Computed values

## c-silicon, interstitial niobium (Nb_i), charge +2, spin 3/2, about Td symmetry, nucleus: Nb with 10 Si at 2.49 to 2.79 Å, part of the defect and with the most spin
PBEsol on HSE06 geometries results
remark: transition-metal guests' couplings missed their lab check; sensitive to the k-mesh; the orbital term is left out, and may be large
axial ⁹³Nb hyperfine coupling b (A∥ = a + 2b): 0.00 MHz